{"formula": "Pb4Mg2S5Se", "sg": "Pmm2, orthorhombic", "xc": "vdW-DF", "electron band mass [m0]": 0.28}